Simulation summary

rev-vdW-DF2 run on TiBr4* on Si-terminated C54-TiSi2(111) with 3.7 preadsorbed N(CH3)2* per nm², in-plane cell area 1.36 nm² (remark: a rough estimate, and no saddle; the path's top lies elsewhere) finished: ΔE_pen of the molecule through the layer, relative to the free gas-phase molecule = 0.41 eV
optB88-vdW//rev-vdW-DF2 run on Al(CH3)3 adsorbed on Al-terminated γ-TiAl(110) precovered with 3.7 CH3CH(CH3)O per nm², in-plane cell area 1.37 nm² (remark: the search may have missed a lower arrangement of the layer; a rough estimate, and no saddle) finished: ΔE_pen of the molecule through the layer, relative to the free gas-phase molecule = -0.04 eV
RPBE//rev-vdW-DF2 run on H2 adsorbed on Mo(110) precovered with 12.5 CO per nm², 1.12 nm² cell (remark: a rough estimate, and no saddle) finished: ΔE_pen of the molecule through the layer, relative to the free gas-phase molecule = 1.59 eV